Calculated properties

Compound	Space group	Case	Method	Remark	Result
monoclinic gallium oxide	-	Fe_Ga–In_Ga center, charge 0, spin 5/2, on the Ga site with 6 O at a mean 2.00 Å and the Ga site with 6 O at a mean 2.00 Å, about C1 symmetry, nucleus: O with 3 Ga at 1.86 to 2.09 Å and 1 Fe at 2.07 Å, 2.07 Å from the atom with the most spin	r2SCAN on HSE06 geometries	-	electric quadrupole interaction constant eQV_zz/h of O-17 -2.62 MHz; integrated spin magnetization in the atom's Voronoi volume 0.094 electrons
rutile titanium dioxide	-	Ga_Ti–V_O center, charge +2, spin 1/2, about C1 symmetry, nucleus: O with 1 Ga at 2.02 Å and 2 Ti at 2.14 to 2.18 Å, with the most spin	r2SCAN on HSE06 geometries	-	electric quadrupole interaction constant eQV_zz/h of O-17 -12.1 MHz; integrated spin magnetization in the atom's Voronoi volume 0.817 electrons
alpha-alumina	-	Ir_i defect, charge -2, spin 1/2, about C1 symmetry, nucleus: O with 4 Al at 1.88 to 2.02 Å, 2.51 Å from the atom with the most spin	r2SCAN on HSE06 geometries	a lower, rearranged state exists	electric quadrupole interaction constant eQV_zz/h of O-17 1.70 MHz; integrated spin magnetization in the atom's Voronoi volume 0.112 electrons
monoclinic hafnium oxide	-	Al_Hf–Zr_Hf center, charge 0, spin 1/2, about C1 symmetry, nucleus: O with 1 Al at 1.85 Å and 2 Hf at 2.04 to 2.13 Å, 2.65 Å from the atom with the most spin	r2SCAN on HSE06 geometries	a lower, rearranged state exists	electric quadrupole interaction constant eQV_zz/h of O-17 -0.86 MHz; integrated spin magnetization in the atom's Voronoi volume 0.055 electrons
monoclinic zirconia	P21/c	Ni_Zr defect, charge 0, spin 1, about C1 symmetry, nucleus: O with 3 Zr at 2.05 to 2.20 Å, 4.08 Å from the atom with the most spin	r2SCAN on HSE06 geometries	a lower, rearranged state exists; the sign means little, as η is near 1	electric quadrupole interaction constant eQV_zz/h of O-17 1.04 MHz
HfZrO4 (HZO)	Pc	Ta_Hf–H_i center, polar orthorhombic phase, Hf and Zr in alternate (001) planes, charge +1, spin 1/2, about C1 symmetry, nucleus: O with 1 Ta at 2.08 Å, 2 Zr at 2.13 to 2.26 Å and 1 Hf at 2.30 Å, 2.08 Å from the atom with the most spin	r2SCAN on HSE06 geometries	this charge is never the stable one	electric quadrupole interaction constant eQV_zz/h of O-17 -1.58 MHz; integrated spin magnetization in the atom's Voronoi volume 0.020 electrons
HfSiO4	I41/amd	P on Si's site next to a vacancy of O, charge 0, spin 1/2, about Cs symmetry, nucleus: O with 1 P at 1.64 Å and 2 Hf at 2.14 to 2.24 Å, 4.3 Å from the atom with the most spin, mean of 2 alike	r2SCAN on HSE06 geometries	this charge is never the stable one	electric quadrupole interaction constant eQV_zz/h of O-17 -4.64 MHz; integrated spin magnetization in the atom's Voronoi volume 0.032 electrons
cubic Y2O3	Ia-3	N on O's site next to Si on Y's site, charge +3, spin 1/2, on the Y site with 6 O at a mean 2.28 Å, about C1 symmetry, nucleus: O with 1 Si at 1.66 Å and 3 Y at 2.35 to 2.59 Å, 2.61 Å from the atom with the most spin	r2SCAN on HSE06 geometries	-	electric quadrupole interaction constant eQV_zz/h of O-17 -2.96 MHz; integrated spin magnetization in the atom's Voronoi volume 0.021 electrons
MgO (magnesium oxide)	-	S_O defect, charge +3, spin 1/2, about C1 symmetry, nucleus: O with 6 Mg at 2.07 to 2.14 Å, 5.51 Å from the atom with the most spin	r2SCAN on HSE06 geometries	this charge is never the stable one	electric quadrupole interaction constant eQV_zz/h of O-17 -0.69 MHz; integrated spin magnetization in the atom's Voronoi volume 0.027 electrons